First-principles data

uncovered (110) face of molybdenum, surface Mo atom (bonded to 10 Mo, and to N and Mo of the adsorbate; 0.1 Å above the adsorbate-free surface's top heavy atom; one of 2 alike) beside intact adsorbed Mo(NMe2)4, adsorption density 0.89 nm⁻²
functional: PBEsol ΔSCF on r2SCAN+rVV10 geometries
remark: its lab check passed, but had no case like this; partly dissociated, with a bond stretched by over 18%
Mo 3d5/2 binding energy (referenced to the Fermi level, calibrated to one measured line): 227.82 eV
Mo 3d5/2 chemical shift referenced to the substrate's own Mo 3d5/2 line: -0.07 eV